DFT results

| Crystal | Symmetry | Case | Method | Result | experiment |
|---|---|---|---|---|---|
| B3 MgSe | - | +1% biaxial strain in the (110) plane | r²SCAN | density 3.238 g/cm³; mean distance to the nearest neighbour 2.577 Å; shortest distance from Se to its first shell of neighbours 2.577 Å; longest distance from Se to its first shell of neighbours 2.586 Å; strain normal to the (110) plane -0.850 % | unstrained MgSe (phase not stated): density = 4.21 g/cm³ |
| YRuZn | P-6m2 | - | r²SCAN | density 7.391 g/cm³; mean distance to the nearest neighbour 2.681 Å; lattice constant a 4.315 Å; lattice constant c 3.557 Å; mean distance from the Zn site to its 3 nearest neighbours 2.491 Å | - |
| Mg2Cu6B | Fm-3m, cubic | - | r²SCAN | density 6.519 g/cm³; mean distance to the nearest neighbour 2.164 Å; lattice constant a 7.658 Å; mean distance from the Cu site to its first shell of neighbours 2.008 Å | - |
| CaHfO3 | R-3, rhombohedral | - | HSE06 | density 6.575 g/cm³; mean distance to the nearest neighbour 2.092 Å; lattice constant a 5.525 Å; lattice constant c 15.28 Å; shortest distance from Hf to another atom 2.035 Å | - |